Crystal & Symmetry & Functional & Energy relative to the Pca21 structure [meV/atom] \\
\hline
monoclinic HfO2 & P21/c & GGA-PBE & -26.57 \\